Relaxed structures from a DFT study of the reaction Si-C + CH3OH → Si-OCH3 + H-C of one molecule with one Si-C bond in organosilicate glass (SiCOH) with CH2 as a quarter of its bridges (modelled as Si32C16O48H32)

They can include metastable forms, forms that only their symmetry keeps from distorting, and reference structures, such as a clean host or a free molecule. Many lattices were held, and may come from another functional. Learned potentials proposed many of the starting structures, and made any amorphous part.

A cell of the film with the gas or its products, at a minimum along the reaction's path (17 C, 36 H, 49 O and 32 Si atoms), relaxed in r2SCAN+rVV10:
134
Lattice="12.08 0.0068 0.0927 0.0092 11.5785 -0.2185 0.0942 -0.2168 11.8765" pbc="T T T"
H 6.532 6.224 -0.066
O 9.524 9.623 -0.103
O 11.611 1.26 0.093
O 9.013 7.041 0.068
O 8.733 0.518 0.206
O 2.592 1.938 0.422
H 10.435 3.798 0.407
H 1.505 9.425 0.437
C 6.838 5.36 0.541
Si 8.693 5.544 0.706
H 4.078 6.593 0.833
O 11.417 7.887 0.752
Si 1.721 3.169 1.03
Si 3.464 0.724 1.06
O 4.929 1.246 1.441
C 1.67 9.205 1.49
H 2.698 8.839 1.592
Si 11.606 1.347 1.715
Si 8.471 0.921 1.767
O 7.353 2.119 1.751
Si 0.471 7.851 1.849
O 0.525 2.589 1.95
O 2.629 4.106 1.942
O 1.284 6.423 1.872
C 4.214 6.355 1.9
H 7.051 10.57 1.919
O 0.121 11.521 1.985
Si 5.754 5.29 2.051
O 2.749 0.172 2.408
Si 5.866 2.182 2.413
O 5.386 3.726 2.37
Si 2.606 5.637 2.45
H 4.432 7.307 2.403
Si 1.483 10.763 2.435
C 9.994 1.664 2.506
H 9.824 2.747 2.534
C 9.318 5.715 2.474
H 9.854 6.671 2.466
C 7.809 11.073 2.542
H 10.076 4.959 2.719
H 8.603 10.333 2.716
O 6.574 5.893 3.345
H 10.889 8.805 3.502
H 10.083 1.342 3.554
C 11.777 8.165 3.612
Si 8.109 5.755 3.878
O 1.37 10.447 4.029
C 5.904 1.489 4.127
O 2.448 5.493 4.064
H 11.451 7.225 4.075
H 5.028 10.104 4.167
Si 6.976 -0.037 4.375
H 4.885 1.284 4.481
O 8.286 4.306 4.648
O 2.295 8.06 4.62
Si 0.932 8.996 4.643
H 6.44 9.168 4.603
H 6.294 2.287 4.775
H 8.13 8.073 4.769
C 5.936 10.124 4.795
C 8.385 7.083 5.163
Si 2.392 6.56 5.253
H 9.47 7.117 5.362
O 8.203 0.246 5.465
Si 8.573 3.999 6.205
O 1.072 6.361 6.18
O 3.701 6.379 6.164
H 0.77 1.732 6.296
C 0.354 9.135 6.39
H 1.016 3.47 6.497
O 10.177 3.9 6.483
H 11.421 9.56 6.515
Si 5.299 10.115 6.522
O 7.897 2.588 6.617
Si 8.574 1.116 6.773
O 4.285 8.864 6.77
Si 7.662 6.765 6.854
H 1.019 9.828 6.925
O 4.473 -0.08 7.016
O 10.179 1.339 6.964
C 0.641 2.567 6.997
O 6.065 6.958 7.009
O 7.894 5.154 7.11
Si 4.523 7.319 7.184
Si 0.437 7.472 7.204
Si 10.912 2.75 7.398
O 11.062 6.897 7.66
O 6.439 10 7.702
H 8.701 8.768 7.756
O 8.063 0.428 8.121
C 8.468 7.781 8.17
O 3.118 1.709 8.309
H 5.061 4.164 8.391
Si 4.083 0.432 8.52
Si 1.629 2.308 8.536
O 1.398 7.592 8.501
O 3.984 7.059 8.696
H 7.344 4.242 8.822
Si 9.956 6.983 8.845
Si 7.008 11.126 8.753
O 10.558 3.09 8.97
H 7.736 7.941 8.97
H 10.822 10.282 9.047
O 3.224 10.809 8.993
H 10.168 0.337 9.234
O 1.894 3.778 9.18
O 9.495 5.495 9.302
H 6.042 1.69 9.38
C 5.484 4.247 9.402
C 5.629 0.678 9.508
O 0.805 1.328 9.539
O 6.817 3.739 9.464
Si 2.613 7.332 9.524
H 5.434 5.293 9.724
C 10.595 11.149 9.682
O 7.854 10.397 9.945
Si 10.405 4.352 10.009
H 4.869 3.643 10.078
O 11.859 5.099 10.137
O 10.678 7.773 10.078
Si 1.313 4.715 10.354
O 2.836 8.647 10.444
Si 2.709 10.264 10.416
O 2.239 6.052 10.459
Si 12.132 0.275 10.607
H 5.414 0.557 10.576
O 1.153 10.671 10.636
Si 9.213 10.688 10.834
H 8.996 3.107 11.55
Si 10.252 7.915 11.64
O 3.626 10.9 11.606
O 1.268 3.86 11.708
C 9.701 3.944 11.66
H 6.733 4.263 11.794

A cell of the film with the gas or its products, at a minimum along the reaction's path (17 C, 36 H, 49 O and 32 Si atoms), relaxed in r2SCAN+rVV10:
134
Lattice="12.08 0.0068 0.0927 0.0092 11.5785 -0.2185 0.0942 -0.2168 11.8765" pbc="T T T"
O 8.89 7.104 -0.015
H 6.511 4.918 0.084
H 1.467 9.318 0.327
H 6.258 6.635 0.356
O 2.528 1.915 0.515
H 9.292 3.773 0.809
C 6.621 5.711 0.833
O 11.229 8.028 0.811
Si 3.526 0.714 0.91
Si 1.684 3.214 0.978
H 10.582 4.958 0.975
H 3.773 6.479 0.989
O 5 1.3 1.144
Si 8.416 6.076 1.183
Si 11.559 1.336 1.43
C 9.6 4.662 1.358
C 1.628 9.162 1.392
Si 8.39 0.84 1.539
O 0.24 2.752 1.528
H 2.624 8.717 1.498
H 6.813 10.567 1.544
O 7.378 2.135 1.656
Si 0.333 7.922 1.847
O 0.381 0.101 1.897
O 1.014 6.422 1.865
C 3.893 6.295 2.069
Si 5.855 2.18 2.244
O 2.324 4.045 2.188
Si 1.61 10.787 2.235
C 7.598 10.977 2.198
O 3.011 0.01 2.273
O 5.309 3.703 2.298
Si 5.487 5.332 2.26
H 8.347 10.182 2.323
C 9.981 1.316 2.363
H 9.719 4.41 2.416
H 4.087 7.277 2.523
Si 2.259 5.614 2.58
H 7.931 8.003 2.601
H 9.83 2.316 2.787
C 8.47 7.055 2.754
H 9.504 7.305 3.007
H 10.136 0.64 3.215
H 10.892 9.056 3.508
C 11.742 8.368 3.627
O 6.123 5.853 3.693
O 1.449 10.593 3.837
C 5.769 1.368 3.9
Si 6.821 11.396 3.851
H 4.781 10.088 3.96
H 4.722 1.127 4.128
O 1.942 5.602 4.176
Si 7.654 6.21 4.156
H 11.374 7.483 4.165
H 6.163 9.032 4.171
O 8.393 4.771 4.501
C 5.745 9.994 4.489
H 6.09 2.104 4.647
O 2.268 8.19 4.639
Si 0.967 9.219 4.558
O 8.079 0.052 5.129
Si 2.154 6.703 5.319
H 7.3 8.2 5.607
C 7.809 7.239 5.683
H 8.883 7.487 5.717
O 7.986 2.535 5.941
Si 8.67 4.01 5.895
H 0.93 1.487 6.036
O 10.277 3.775 6.044
H 1.123 3.235 6.116
O 3.493 6.287 6.11
Si 8.563 1.054 6.293
O 0.856 6.778 6.301
C 0.465 9.629 6.269
Si 5.298 9.934 6.279
O 10.188 1.184 6.429
H 11.632 10.239 6.379
O 4.327 11.216 6.584
C 0.709 2.369 6.653
O 4.568 8.553 6.702
H 1.281 10.21 6.72
Si 10.966 2.56 6.902
O 8.006 4.852 7.111
Si 4.394 7.036 7.225
Si 0.263 8.047 7.164
Si 7.416 6.382 7.259
O 6.565 10.035 7.319
O 5.794 6.282 7.442
O 10.757 7.832 7.521
O 8.034 0.586 7.746
O 3.072 1.593 8.094
Si 3.994 0.273 8.275
Si 1.582 2.225 8.286
Si 7.04 11.194 8.367
O 10.574 2.856 8.47
O 10.449 5.474 8.51
O 1.128 8.086 8.528
O 3.588 6.985 8.62
Si 10.035 7.022 8.738
C 8.205 7.167 8.727
H 7.879 8.212 8.793
H 10.75 10.187 8.823
O 3.168 10.681 8.831
H 10.176 0.264 8.901
O 1.727 3.719 8.939
H 5.84 1.689 8.966
C 5.585 0.637 9.153
O 0.769 1.261 9.308
H 8.132 2.494 9.256
Si 10.419 4.152 9.437
Si 2.273 7.417 9.441
C 10.56 11.101 9.4
H 7.857 6.662 9.64
O 7.849 10.475 9.585
H 7.115 3.899 9.66
C 7.916 3.244 10.022
O 10.742 7.577 10.099
H 5.442 0.535 10.235
Si 1.192 4.554 10.228
O 1.661 6.105 10.159
O 9.074 4.026 10.313
Si 2.65 10.229 10.29
Si 12.075 0.217 10.365
O 11.672 4.341 10.444
O 2.75 8.611 10.444
O 1.101 10.655 10.487
Si 9.157 10.726 10.556
H 7.601 2.74 10.94
O 3.602 10.959 11.389
O 9.532 9.433 11.485
O 1.805 3.972 11.584
Si 10.164 7.934 11.568
O 11.551 0.965 11.698
O 8.708 0.314 11.818

A cell of the film after the reaction (17 C, 36 H, 49 O and 32 Si atoms), relaxed in r2SCAN+rVV10:
134
Lattice="12.08 0.0068 0.0927 0.0092 11.5785 -0.2185 0.0942 -0.2168 11.8765" pbc="T T T"
H 6.495 4.967 0.044
O 8.94 7.06 -0.027
H 1.52 9.29 0.328
H 6.279 6.681 0.367
O 2.533 1.924 0.504
H 9.374 3.788 0.681
C 6.625 5.736 0.816
O 11.255 8.04 0.798
Si 3.533 0.724 0.898
Si 1.678 3.211 0.982
H 3.766 6.478 0.974
O 5.007 1.312 1.131
H 10.598 4.946 1.202
Si 8.427 6.051 1.169
Si 11.562 1.319 1.433
C 9.569 4.609 1.37
C 1.659 9.15 1.397
Si 8.392 0.826 1.549
O 0.244 2.732 1.544
H 2.651 8.704 1.53
H 6.795 10.57 1.556
O 7.391 2.13 1.662
Si 0.349 7.924 1.843
O 0.392 0.08 1.877
O 1.014 6.417 1.869
C 3.893 6.295 2.053
Si 5.862 2.186 2.236
O 2.325 4.041 2.189
Si 5.494 5.344 2.242
Si 1.629 10.783 2.225
C 7.585 10.973 2.21
O 3.021 0.02 2.262
O 5.328 3.714 2.28
H 8.325 10.171 2.337
C 9.99 1.276 2.376
H 9.504 4.246 2.399
H 4.086 7.278 2.506
Si 2.264 5.612 2.576
H 8 7.992 2.593
C 8.505 7.026 2.744
H 9.848 2.261 2.836
H 9.546 7.241 3.002
H 10.149 0.572 3.204
H 10.901 9.062 3.5
C 11.753 8.376 3.621
O 6.127 5.872 3.672
O 1.466 10.6 3.828
C 5.761 1.379 3.894
Si 6.806 11.403 3.858
H 4.761 10.101 3.973
H 4.712 1.146 4.121
Si 7.66 6.207 4.146
O 1.957 5.601 4.174
H 11.388 7.493 4.163
H 6.141 9.04 4.178
O 8.369 4.758 4.507
Si 0.981 9.226 4.549
C 5.726 10.004 4.499
H 6.083 2.117 4.64
O 2.278 8.192 4.623
O 8.061 0.061 5.139
Si 2.167 6.709 5.311
H 7.311 8.209 5.585
C 7.817 7.246 5.667
H 8.892 7.493 5.701
Si 8.655 4.011 5.907
H 0.923 1.494 6.039
O 7.969 2.538 5.975
O 10.264 3.775 6.044
H 1.113 3.242 6.124
O 3.507 6.299 6.104
Si 8.551 1.055 6.309
O 0.869 6.787 6.292
C 0.487 9.639 6.262
Si 5.282 9.947 6.29
O 10.177 1.186 6.435
H 11.657 10.255 6.376
O 4.325 11.242 6.589
C 0.7 2.374 6.657
O 4.535 8.577 6.724
H 1.308 10.213 6.712
Si 10.956 2.563 6.905
O 8.002 4.869 7.117
Si 4.391 7.051 7.231
Si 0.277 8.058 7.154
Si 7.423 6.404 7.253
O 6.552 10.036 7.328
O 5.802 6.319 7.443
O 10.769 7.846 7.505
O 8.033 0.575 7.761
O 3.064 1.61 8.112
Si 3.987 0.289 8.283
Si 1.566 2.23 8.293
Si 7.03 11.189 8.38
O 10.567 2.866 8.473
O 10.459 5.489 8.497
O 1.134 8.091 8.522
O 3.582 6.968 8.624
Si 10.048 7.039 8.725
C 8.219 7.189 8.716
H 7.895 8.233 8.788
H 10.745 10.176 8.829
O 3.157 10.691 8.826
H 10.163 0.25 8.913
H 5.844 1.692 8.975
O 1.694 3.723 8.95
C 5.581 0.642 9.163
O 0.753 1.254 9.304
H 8.148 2.454 9.29
Si 10.404 4.171 9.428
Si 2.269 7.416 9.443
C 10.551 11.087 9.41
H 7.094 3.853 9.608
H 7.873 6.679 9.627
O 7.837 10.466 9.597
C 7.905 3.237 10.013
O 10.758 7.595 10.084
H 5.438 0.544 10.246
Si 1.164 4.563 10.239
O 1.644 6.112 10.166
O 9.039 4.061 10.275
Si 2.647 10.234 10.285
Si 12.067 0.211 10.369
O 2.753 8.615 10.437
O 11.642 4.358 10.455
O 1.098 10.655 10.491
Si 9.149 10.708 10.565
H 7.59 2.774 10.953
O 3.604 10.967 11.379
O 9.516 9.409 11.49
O 1.774 3.978 11.594
Si 10.183 7.924 11.56
O 11.545 0.966 11.699
O 8.709 0.297 11.83

A cell of the film with the gas or its products, at a minimum along the reaction's path (17 C, 36 H, 49 O and 32 Si atoms), relaxed in r2SCAN+rVV10:
134
Lattice="11.8382 0.1619 0.2626 0.1612 11.999 0.07 0.2624 0.0721 12.0268" pbc="T T T"
O 7.926 4.157 0.402
H 9.742 10.091 0.635
O 4.667 1.523 0.751
H 1.309 1.079 0.866
O 8.205 6.704 0.856
O 2.277 9.942 0.932
H 7.309 11.626 0.98
H 4.013 3.995 1.351
Si 8.403 8.204 1.481
Si 5.778 9.797 1.496
Si 7.937 5.273 1.586
H 7.173 2.592 1.678
C 6.574 11.443 1.772
O 6.922 8.723 1.909
Si 5.486 0.996 2.074
H 0.974 5.003 2.105
H 10.216 4.956 2.346
O 6.511 5.221 2.349
C 3.977 4.195 2.429
O 4.471 9.616 2.439
Si 2.855 9.802 2.435
H 3.831 5.285 2.531
H 2.32 7.506 2.46
C 6.571 2.385 2.57
H 7.169 11.265 2.684
O 2.231 1.851 2.838
H 0.137 3.598 2.784
H 10.462 8.342 2.789
C 9.254 5.064 2.868
C 0.915 4.345 2.981
C 9.414 8.127 3.05
H 0.962 8.464 3.038
Si 5.714 3.965 3.096
C 2.049 8.328 3.139
Si 2.513 3.427 3.238
O 2.451 11.177 3.191
O 4.487 0.66 3.334
H 7.265 2.069 3.355
H 9.112 4.14 3.447
Si 2.889 0.583 3.647
H 9.099 8.949 3.708
Si 9.502 6.528 4.011
Si 0.488 5.31 4.49
O 11.033 6.436 4.584
O 2.874 3.446 4.838
Si 2.333 7.738 4.844
O 1.752 6.232 4.91
H 6.701 0.83 5.04
C 5.927 4.184 4.951
H 6.916 4.669 5.017
O 3.915 7.677 5.232
H 5.203 4.94 5.297
O 8.488 6.492 5.304
H 1.378 0.642 5.425
C 2.472 0.74 5.417
H 8.089 1.797 5.551
O 11.053 0.412 5.732
O 0.195 4.279 5.718
C 7.112 1.412 5.878
O 1.571 8.707 5.9
H 8.035 10.292 5.956
Si 2.963 2.374 6.063
O 6.401 7.839 6.119
H 11.685 11.631 6.134
H 3.049 11.909 6.059
Si 5.984 2.838 6.246
H 9.43 11.331 6.153
H 10.418 2.209 6.465
Si 4.848 8.11 6.473
O 4.481 2.313 6.605
Si 7.744 7.072 6.623
C 8.636 10.816 6.719
C 10.888 1.3 6.846
O 4.598 9.674 6.796
O 10.993 9.236 7.113
Si 7.359 0.185 7.242
O 1.984 2.975 7.224
Si 0.852 4.131 7.184
Si 0.724 9.064 7.22
H 11.848 1.556 7.301
O 8.691 8.085 7.438
H 10.251 0.866 7.627
O 1.081 10.602 7.64
O 6.56 3.439 7.655
O 1.522 5.533 7.652
O 7.335 5.918 7.671
Si 9.483 9.479 7.681
O 6.043 11.626 7.686
O 4.434 7.28 7.79
Si 4.828 10.672 8.056
O 3.482 11.521 8.302
O 1.081 8.007 8.402
O 11.5 3.944 8.49
O 7.923 0.878 8.617
Si 6.683 4.742 8.572
Si 1.956 11.299 8.835
Si 1.426 6.506 8.949
O 5.208 5.176 9.116
O 1.254 0.783 9.172
Si 4.435 6.591 9.247
O 9.658 9.76 9.287
H 3.728 2.347 9.351
O 5.136 9.844 9.399
O 2.881 6.461 9.696
O 7.612 4.415 9.846
Si 11.515 4.243 10.095
Si 7.545 0.81 10.186
H 11.035 6.604 10.191
H 2.499 9.305 10.154
O 7.434 8.928 10.276
C 1.89 10.204 10.296
O 5.951 0.846 10.431
C 3.438 2.263 10.408
C 11.959 6.032 10.366
O 5.221 7.462 10.363
H 0.853 9.877 10.45
Si 1.649 1.728 10.484
O 0.743 3.081 10.519
Si 5.838 8.946 10.533
Si 8.726 9.856 10.625
O 10.057 3.915 10.673
H 3.522 3.272 10.831
O 8.29 11.413 10.857
O 8.217 2.063 10.96
Si 8.503 3.661 10.957
H 0.412 6.045 11.146
Si 4.576 1.097 11.265
O 3.993 11.66 11.486
Si 2.475 11.114 11.77
H 10.397 8.632 11.903
C 1.296 0.644 11.959
O 5.576 9.516 12.006
C 9.553 9.282 12.184
H 12.059 0.586 12.258

A cell of the film with the gas or its products, at a minimum along the reaction's path (17 C, 36 H, 49 O and 32 Si atoms), relaxed in r2SCAN+rVV10:
134
Lattice="11.8382 0.1619 0.2626 0.1612 11.999 0.07 0.2624 0.0721 12.0268" pbc="T T T"
C 9.235 9.264 0.289
O 7.914 4.194 0.49
O 4.636 1.564 0.84
H 9.653 10.16 0.77
H 1.213 1.089 0.906
O 8.163 6.742 0.956
O 2.191 9.965 1.022
H 7.252 11.638 1.054
H 3.954 3.983 1.417
Si 8.347 8.237 1.594
Si 5.715 9.811 1.579
Si 7.892 5.305 1.677
H 7.133 2.601 1.762
C 6.519 11.456 1.849
O 6.856 8.742 2.01
Si 5.445 1.015 2.16
H 0.961 5.011 2.17
H 10.153 5.014 2.438
O 6.445 5.24 2.401
C 3.922 4.183 2.496
H 2.301 7.499 2.506
O 4.404 9.64 2.515
Si 2.787 9.804 2.515
H 3.762 5.271 2.597
C 6.534 2.4 2.658
H 7.117 11.272 2.759
O 2.159 1.834 2.935
H 10.387 8.418 2.932
C 0.872 4.34 3.034
C 9.193 5.1 2.969
H 11.916 3.779 3.071
H 0.914 8.417 3.08
Si 5.665 3.982 3.159
C 9.345 8.164 3.174
C 2.002 8.304 3.193
Si 2.464 3.414 3.312
O 2.382 11.168 3.297
O 4.431 0.667 3.408
H 7.232 2.107 3.448
H 9.085 4.17 3.543
H 11.451 1.53 3.577
Si 2.84 0.572 3.738
H 9.843 0.789 3.751
H 8.989 8.963 3.84
Si 9.456 6.552 4.115
C 10.656 1.282 4.292
Si 0.441 5.302 4.541
O 11.002 6.445 4.655
O 10.098 2.441 4.907
O 2.827 3.433 4.912
Si 2.281 7.715 4.899
H 11.056 0.574 5.031
C 5.871 4.221 5.007
O 1.715 6.201 4.972
H 6.639 0.852 5.144
H 6.855 4.717 5.071
H 5.139 4.97 5.349
O 3.856 7.665 5.299
H 10.787 2.935 5.383
O 8.487 6.526 5.441
C 2.487 0.721 5.527
H 8.03 1.858 5.607
H 1.413 0.535 5.659
O 1.512 8.683 5.941
H 8.781 10.803 5.875
C 7.066 1.455 5.958
O 11.976 4.4 6.02
H 3.165 11.923 6.133
Si 2.939 2.381 6.154
O 6.319 7.781 6.162
Si 5.956 2.893 6.316
Si 4.785 8.093 6.542
O 4.451 2.384 6.717
Si 7.705 7.15 6.715
O 4.561 9.66 6.871
C 8.94 11.101 6.924
H 9.817 11.77 6.901
Si 0.787 4.11 7.242
Si 7.395 0.264 7.331
O 1.911 2.95 7.284
Si 0.737 9.054 7.298
O 10.993 9.165 7.274
O 8.548 8.322 7.426
O 6.584 3.546 7.676
O 1.457 5.514 7.693
O 1.136 10.579 7.702
O 6.147 11.514 7.716
O 7.382 6.038 7.844
Si 9.508 9.57 7.797
O 4.365 7.279 7.869
Si 4.864 10.658 8.117
O 3.541 11.55 8.371
O 11.421 3.932 8.529
O 1.139 7.996 8.47
O 7.853 0.992 8.725
Si 6.703 4.803 8.652
Si 2.003 11.298 8.883
Si 1.402 6.478 9.004
O 1.27 0.775 9.206
O 5.214 5.197 9.186
Si 4.396 6.582 9.323
O 9.63 9.751 9.418
H 3.715 2.386 9.451
O 5.144 9.848 9.475
O 2.848 6.379 9.763
O 7.597 4.415 9.931
Si 11.461 4.23 10.136
H 10.989 6.599 10.199
H 2.555 9.32 10.232
Si 7.486 0.841 10.287
C 11.905 6.021 10.397
O 5.153 7.472 10.445
O 7.405 8.906 10.409
C 1.925 10.208 10.351
O 5.891 0.852 10.518
Si 1.617 1.726 10.521
C 3.398 2.279 10.498
O 0.714 3.08 10.533
H 0.89 9.859 10.464
Si 5.804 8.941 10.624
Si 8.679 9.867 10.737
O 10.027 3.878 10.754
H 3.458 3.281 10.941
O 8.226 11.426 10.915
O 8.146 2.073 11.105
Si 8.469 3.665 11.057
H 0.335 6.04 11.183
Si 4.53 1.119 11.365
O 3.954 11.685 11.627
Si 2.432 11.125 11.846
C 1.229 0.648 11.994
H 10.367 8.711 12.053
O 5.515 9.517 12.091
H 11.993 0.582 12.261

A cell of the film with the gas or its products, at a minimum along the reaction's path (17 C, 36 H, 49 O and 32 Si atoms), relaxed in r2SCAN+rVV10:
134
Lattice="11.8382 0.1619 0.2626 0.1612 11.999 0.07 0.2624 0.0721 12.0268" pbc="T T T"
O 8.075 4.182 0.233
O 5.4 9.384 0.219
C 9.25 9.352 0.334
O 4.757 1.494 0.765
O 8.272 6.75 0.84
H 9.455 10.309 0.832
H 1.446 1.072 0.897
H 7.325 11.642 0.915
O 2.443 9.913 1.029
H 3.885 3.777 1.139
Si 7.929 5.272 1.442
Si 8.481 8.195 1.591
H 7.209 2.605 1.735
Si 5.912 9.799 1.699
C 6.709 11.467 1.807
O 6.401 5.223 1.968
Si 5.555 0.992 2.104
H 0.884 4.877 2.113
C 3.864 4.102 2.185
H 3.624 5.179 2.165
O 7.039 8.717 2.152
H 10.066 4.718 2.437
H 2.711 7.398 2.513
Si 2.985 9.744 2.545
C 6.539 2.453 2.593
H 7.418 11.374 2.646
O 4.608 9.678 2.652
H 10.616 8.033 2.754
O 2.207 1.713 2.872
Si 5.611 4.066 2.861
C 9.086 4.969 2.873
C 0.88 4.204 2.98
H 1.21 8.194 2.956
Si 2.5 3.314 3.147
H 11.934 3.616 3.076
C 9.569 7.979 3.091
C 2.291 8.179 3.163
O 4.51 0.591 3.297
O 2.468 11.064 3.336
H 8.773 4.077 3.434
H 7.167 2.244 3.463
Si 2.938 0.491 3.691
H 9.427 8.836 3.764
Si 9.479 6.379 4.049
Si 0.508 5.134 4.524
O 2.987 3.389 4.71
C 5.697 4.633 4.656
H 6.491 5.391 4.657
O 10.961 6.124 4.687
H 7.765 0.393 4.915
H 4.767 5.151 4.913
O 1.716 6.148 4.883
Si 2.417 7.603 4.893
O 8.463 6.443 5.343
H 6.056 0.406 5.399
H 7.087 10.868 5.358
C 2.731 0.699 5.494
H 9.562 2.332 5.489
O 7.544 2.687 5.471
O 3.932 7.437 5.47
C 7.184 11.932 5.636
H 1.672 0.56 5.746
O 0.407 4.081 5.765
Si 6.148 3.398 5.943
O 1.659 8.648 5.864
Si 3.288 2.375 5.951
H 9.111 3.979 5.983
C 8.831 2.921 6.052
H 3.45 11.912 6.081
O 4.9 2.364 6.189
O 6.42 7.807 6.172
H 9.73 11.114 6.284
Si 7.837 7.184 6.645
Si 4.89 7.953 6.658
O 4.557 9.498 7.015
H 8.853 2.618 7.102
O 2.422 2.993 7.193
Si 1.158 4.014 7.195
O 8.797 8.361 7.153
Si 1.042 8.969 7.313
C 9.427 11.074 7.34
O 6.49 3.93 7.423
O 11.295 8.924 7.447
Si 7.706 11.797 7.402
O 1.733 5.468 7.63
O 1.391 10.517 7.684
O 7.592 6.209 7.915
Si 9.811 9.378 7.892
H 10.095 11.762 7.876
O 4.684 7.111 8.019
O 6.48 10.934 8.072
Si 4.972 10.433 8.283
O 7.694 1.029 8.44
O 1.611 7.935 8.438
O 3.77 11.516 8.427
O 11.855 3.744 8.523
Si 6.921 4.901 8.603
Si 2.201 11.272 8.889
Si 1.685 6.391 8.966
O 1.46 0.757 9.186
H 3.907 2.225 9.335
O 5.569 5.162 9.463
Si 4.628 6.469 9.504
O 9.782 9.277 9.52
O 8.002 4.263 9.596
O 4.968 9.62 9.667
O 3.066 6.181 9.82
H 11.193 6.502 9.959
Si 7.633 0.788 10.053
Si 11.761 4.151 10.1
H 2.539 9.249 10.238
C 12.107 5.975 10.276
C 3.636 2.191 10.397
O 7.408 8.931 10.406
C 2.01 10.195 10.366
O 6.102 0.7 10.525
Si 1.85 1.684 10.516
H 0.939 9.967 10.462
O 8.518 11.383 10.523
O 0.999 3.07 10.613
O 10.315 3.756 10.671
O 5.259 7.354 10.701
Si 8.769 9.774 10.693
H 3.752 3.209 10.788
Si 5.841 8.857 10.779
O 8.368 1.995 10.851
Si 8.734 3.577 10.852
H 0.435 6.074 11.067
Si 4.716 1.02 11.295
O 4.129 11.596 11.551
Si 2.611 11.069 11.85
H 0.374 0.421 12.004
C 1.455 0.617 11.997
H 10.502 8.986 12.151

A cell of the film after the reaction (17 C, 36 H, 49 O and 32 Si atoms), relaxed in r2SCAN+rVV10:
134
Lattice="11.8382 0.1619 0.2626 0.1612 11.999 0.07 0.2624 0.0721 12.0268" pbc="T T T"
O 8.036 4.176 0.219
O 5.468 9.446 0.209
C 9.248 9.338 0.306
O 4.814 1.513 0.752
O 8.251 6.744 0.827
H 9.466 10.295 0.801
H 1.41 1.038 0.907
H 7.368 11.66 0.949
O 2.461 9.877 1.011
H 3.9 3.775 1.152
Si 7.916 5.266 1.435
Si 8.489 8.188 1.573
Si 5.948 9.822 1.708
H 7.242 2.618 1.804
C 6.743 11.487 1.836
O 6.399 5.224 1.994
Si 5.574 1.005 2.111
H 0.875 4.883 2.122
C 3.866 4.102 2.197
H 3.625 5.179 2.171
O 7.064 8.728 2.16
H 10.074 4.73 2.401
H 2.759 7.382 2.525
Si 3.006 9.732 2.529
C 6.544 2.462 2.639
O 4.629 9.682 2.638
H 10.644 7.968 2.684
H 7.441 11.4 2.684
C 9.095 4.963 2.848
O 2.202 1.714 2.853
Si 5.607 4.072 2.891
H 1.246 8.17 2.937
C 0.874 4.207 2.986
C 9.605 7.959 3.049
Si 2.493 3.313 3.146
H 11.927 3.621 3.081
C 2.324 8.166 3.162
O 4.505 0.594 3.278
O 2.472 11.059 3.298
H 8.799 4.064 3.407
H 7.144 2.244 3.527
Si 2.932 0.487 3.666
H 9.513 8.829 3.714
Si 9.479 6.375 4.026
Si 0.498 5.13 4.534
O 2.97 3.376 4.713
C 5.676 4.638 4.688
H 6.471 5.396 4.694
O 10.942 6.105 4.701
H 7.817 0.435 4.896
H 4.744 5.156 4.936
O 1.694 6.158 4.894
Si 2.419 7.601 4.898
H 6.096 0.422 5.345
O 8.437 6.465 5.295
H 7.147 10.896 5.3
C 2.71 0.68 5.469
O 7.534 2.722 5.548
O 3.924 7.418 5.497
C 7.227 11.957 5.595
H 1.648 0.541 5.71
H 9.528 2.28 5.708
O 0.402 4.075 5.774
Si 3.27 2.35 5.943
H 9.143 4.003 5.919
O 1.665 8.663 5.855
Si 6.11 3.4 5.98
C 8.808 2.983 6.14
H 3.422 11.887 6.054
O 4.883 2.33 6.169
O 6.412 7.825 6.184
H 9.736 11.091 6.258
Si 7.829 7.177 6.622
Si 4.882 7.953 6.677
O 4.53 9.494 7.028
O 8.804 8.333 7.148
H 8.782 2.84 7.223
O 2.409 2.962 7.191
Si 1.154 3.995 7.202
Si 1.044 8.965 7.306
C 9.428 11.058 7.314
O 11.298 8.913 7.433
Si 7.717 11.804 7.368
O 6.361 3.919 7.486
O 1.743 5.443 7.638
O 1.384 10.512 7.687
H 10.101 11.742 7.85
O 7.586 6.165 7.862
Si 9.812 9.364 7.874
O 4.697 7.119 8.046
O 6.472 10.948 8.01
Si 4.97 10.457 8.267
O 7.705 1.024 8.418
O 1.611 7.919 8.423
O 3.764 11.537 8.409
O 11.852 3.729 8.534
Si 6.899 4.902 8.614
Si 2.202 11.274 8.884
Si 1.686 6.379 8.965
O 1.45 0.751 9.194
H 3.882 2.244 9.355
O 5.607 5.222 9.541
Si 4.623 6.496 9.538
O 9.786 9.276 9.502
O 8.004 4.247 9.572
O 4.99 9.68 9.67
O 3.063 6.176 9.826
Si 7.622 0.782 10.03
H 11.191 6.491 9.953
Si 11.752 4.141 10.11
H 2.577 9.247 10.222
C 12.105 5.967 10.275
C 3.616 2.193 10.419
O 7.41 8.904 10.367
C 2.038 10.187 10.356
O 6.084 0.704 10.483
Si 1.833 1.669 10.531
H 0.97 9.944 10.455
O 8.493 11.37 10.505
O 0.976 3.052 10.633
O 10.302 3.758 10.684
O 5.198 7.419 10.735
Si 8.761 9.763 10.668
O 8.358 1.984 10.837
H 3.719 3.208 10.82
Si 8.719 3.569 10.844
Si 5.848 8.894 10.775
H 0.431 6.074 11.064
Si 4.723 1.029 11.296
O 4.133 11.611 11.586
Si 2.621 11.054 11.851
H 0.359 0.375 11.991
C 1.438 0.585 12.001
H 10.494 8.965 12.112
